PBEsol gives RuNi4(110) [I4/m, tetragonal] (7.9 Å thick film) a specific surface energy of 2.81 J m⁻².